Calculated properties

We ran r2SCAN + spin-orbit coupling on conduction-band electrons in BaCu2GeS4 in P3_121 and found that its Seebeck coefficient at 900 K and a carrier concentration of 1e+18 cm⁻³ is -628 μV K⁻¹, its Seebeck coefficient at 900 K and a carrier concentration of 1e+19 cm⁻³ is -431 μV K⁻¹, its Seebeck coefficient at 900 K and a carrier concentration of 1e+20 cm⁻³ is -244 μV K⁻¹ and its Seebeck coefficient at 900 K and a carrier concentration of 1e+21 cm⁻³ is -85 μV K⁻¹. When conduction-band electrons in BaPt2S4 in P2_1/m is calculated with r2SCAN + spin-orbit coupling, the Seebeck coefficient at 900 K and a carrier concentration of 1e+18 cm⁻³ is -663 μV K⁻¹, the Seebeck coefficient at 900 K and a carrier concentration of 1e+19 cm⁻³ is -468 μV K⁻¹, the Seebeck coefficient at 900 K and a carrier concentration of 1e+20 cm⁻³ is -271 μV K⁻¹ and the Seebeck coefficient at 900 K and a carrier concentration of 1e+21 cm⁻³ is -94 μV K⁻¹. We ran HSE06 + spin-orbit coupling on holes in ZnAl2Te4 in I-4 and found that its Seebeck coefficient at 900 K and a carrier concentration of 1e+18 cm⁻³ is 657 μV K⁻¹, its Seebeck coefficient at 900 K and a carrier concentration of 1e+19 cm⁻³ is 460 μV K⁻¹, its Seebeck coefficient at 900 K and a carrier concentration of 1e+20 cm⁻³ is 268 μV K⁻¹ and its Seebeck coefficient at 900 K and a carrier concentration of 1e+21 cm⁻³ is 109 μV K⁻¹. We ran r2SCAN + spin-orbit coupling on positive charge carriers (holes) in tin disulfide in Fd-3m and found that its Seebeck coefficient at 900 K and a carrier concentration of 1e+18 cm⁻³ is 854 μV K⁻¹, its Seebeck coefficient at 900 K and a carrier concentration of 1e+19 cm⁻³ is 663 μV K⁻¹, its Seebeck coefficient at 900 K and a carrier concentration of 1e+20 cm⁻³ is 465 μV K⁻¹ and its Seebeck coefficient at 900 K and a carrier concentration of 1e+21 cm⁻³ is 267 μV K⁻¹. When conduction-band electrons in CuIn2PSe2 in I-4m2 is calculated with HSE06 + spin-orbit coupling, the Seebeck coefficient at 900 K and a carrier concentration of 1e+18 cm⁻³ is -327 μV K⁻¹ and the Seebeck coefficient at 900 K and a carrier concentration of 1e+19 cm⁻³ is -160 μV K⁻¹. We ran r2SCAN + spin-orbit coupling on positive charge carriers (holes) in YLF in I4_1/a (remark: The holes are so heavy that they may hop rather than move in bands, which the calculation assumes) and found that its Seebeck coefficient at 900 K and a carrier concentration of 1e+18 cm⁻³ is 937 μV K⁻¹, its Seebeck coefficient at 900 K and a carrier concentration of 1e+19 cm⁻³ is 739 μV K⁻¹, its Seebeck coefficient at 900 K and a carrier concentration of 1e+20 cm⁻³ is 540 μV K⁻¹ and its Seebeck coefficient at 900 K and a carrier concentration of 1e+21 cm⁻³ is 342 μV K⁻¹. When conduction-band electrons in Ga2TeS4 in I4/m is calculated with r2SCAN + spin-orbit coupling, the Seebeck coefficient at 900 K and a carrier concentration of 1e+18 cm⁻³ is -740 μV K⁻¹, the Seebeck coefficient at 900 K and a carrier concentration of 1e+19 cm⁻³ is -542 μV K⁻¹, the Seebeck coefficient at 900 K and a carrier concentration of 1e+20 cm⁻³ is -345 μV K⁻¹ and the Seebeck coefficient at 900 K and a carrier concentration of 1e+21 cm⁻³ is -157 μV K⁻¹. We ran HSE06 + spin-orbit coupling on conduction-band electrons in Y7ScO12 in C2/c and found that its Seebeck coefficient at 900 K and a carrier concentration of 1e+18 cm⁻³ is -571 μV K⁻¹, its Seebeck coefficient at 900 K and a carrier concentration of 1e+19 cm⁻³ is -374 μV K⁻¹, its Seebeck coefficient at 900 K and a carrier concentration of 1e+20 cm⁻³ is -188 μV K⁻¹ and its Seebeck coefficient at 900 K and a carrier concentration of 1e+21 cm⁻³ is -46 μV K⁻¹. We ran r2SCAN + spin-orbit coupling on conduction-band electrons in MgSc2SnO6 in R3 and found that its Seebeck coefficient at 900 K and a carrier concentration of 1e+18 cm⁻³ is -571 μV K⁻¹, its Seebeck coefficient at 900 K and a carrier concentration of 1e+19 cm⁻³ is -374 μV K⁻¹, its Seebeck coefficient at 900 K and a carrier concentration of 1e+20 cm⁻³ is -187 μV K⁻¹ and its Seebeck coefficient at 900 K and a carrier concentration of 1e+21 cm⁻³ is -58 μV K⁻¹. We ran HSE06 + spin-orbit coupling on positive charge carriers (holes) in MgHgTe2 in P-4m2 and found that its Seebeck coefficient at 900 K and a carrier concentration of 1e+18 cm⁻³ is 639 μV K⁻¹, its Seebeck coefficient at 900 K and a carrier concentration of 1e+19 cm⁻³ is 444 μV K⁻¹, its Seebeck coefficient at 900 K and a carrier concentration of 1e+20 cm⁻³ is 252 μV K⁻¹ and its Seebeck coefficient at 900 K and a carrier concentration of 1e+21 cm⁻³ is 103 μV K⁻¹. When positive charge carriers (holes) in half-Heusler LiInSn in F-43m is calculated with HSE06 + spin-orbit coupling, the Seebeck coefficient at 900 K and a carrier concentration of 1e+18 cm⁻³ is -47 μV K⁻¹, the Seebeck coefficient at 900 K and a carrier concentration of 1e+19 cm⁻³ is -41 μV K⁻¹, the Seebeck coefficient at 900 K and a carrier concentration of 1e+20 cm⁻³ is 24 μV K⁻¹ and the Seebeck coefficient at 900 K and a carrier concentration of 1e+21 cm⁻³ is 54 μV K⁻¹. We ran HSE06 + spin-orbit coupling on positive charge carriers (holes) in CuNbO3 in C2/m (remark: The holes are so heavy that they may hop rather than move in bands, which the calculation assumes) and found that its Seebeck coefficient at 900 K and a carrier concentration of 1e+18 cm⁻³ is 844 μV K⁻¹, its Seebeck coefficient at 900 K and a carrier concentration of 1e+19 cm⁻³ is 645 μV K⁻¹, its Seebeck coefficient at 900 K and a carrier concentration of 1e+20 cm⁻³ is 446 μV K⁻¹ and its Seebeck coefficient at 900 K and a carrier concentration of 1e+21 cm⁻³ is 246 μV K⁻¹. When conduction-band electrons in TmMgGa in P-62m is calculated with DFT-HSE06, the Seebeck coefficient at 900 K and a carrier concentration of 1e+18 cm⁻³ is -36 μV K⁻¹, the Seebeck coefficient at 900 K and a carrier concentration of 1e+19 cm⁻³ is -36 μV K⁻¹, the Seebeck coefficient at 900 K and a carrier concentration of 1e+20 cm⁻³ is -38 μV K⁻¹ and the Seebeck coefficient at 900 K and a carrier concentration of 1e+21 cm⁻³ is -46 μV K⁻¹. We ran r2SCAN + spin-orbit coupling on electrons in Ba2SmNbO6 in Fm-3m and found that its Seebeck coefficient at 900 K and a carrier concentration of 1e+18 cm⁻³ is -768 μV K⁻¹, its Seebeck coefficient at 900 K and a carrier concentration of 1e+19 cm⁻³ is -570 μV K⁻¹, its Seebeck coefficient at 900 K and a carrier concentration of 1e+20 cm⁻³ is -371 μV K⁻¹ and its Seebeck coefficient at 900 K and a carrier concentration of 1e+21 cm⁻³ is -175 μV K⁻¹. When conduction-band electrons in Al5P3S3 in Pmm2 is calculated with r2SCAN + spin-orbit coupling, the Seebeck coefficient at 900 K and a carrier concentration of 1e+18 cm⁻³ is -622 μV K⁻¹, the Seebeck coefficient at 900 K and a carrier concentration of 1e+19 cm⁻³ is -424 μV K⁻¹, the Seebeck coefficient at 900 K and a carrier concentration of 1e+20 cm⁻³ is -236 μV K⁻¹ and the Seebeck coefficient at 900 K and a carrier concentration of 1e+21 cm⁻³ is -84 μV K⁻¹. When positive charge carriers (holes) in Ag2GeSiTe4 in Fmm2 is calculated with r2SCAN + spin-orbit coupling (remark: The undoped crystal's own electrons and holes change the coefficient by 10 μV/K or more up to 10¹⁸ per cm³ at 300 K, up to 10¹⁹ at 600 K and up to 10²⁰ at 900 K, and the second set's often at heavier doping and lower temperature too. Those values, of which some even have their sign reversed, hang on the gap, and on giving electrons and holes the same relaxation time. r2SCAN usually makes a gap too narrow. HSE06 gives these bands a gap of 0.41 eV), the Seebeck coefficient at 900 K and a carrier concentration of 1e+18 cm⁻³ is -31 μV K⁻¹, the Seebeck coefficient at 900 K and a carrier concentration of 1e+19 cm⁻³ is 20 μV K⁻¹, the Seebeck coefficient at 900 K and a carrier concentration of 1e+20 cm⁻³ is 207 μV K⁻¹ and the Seebeck coefficient at 900 K and a carrier concentration of 1e+21 cm⁻³ is 118 μV K⁻¹.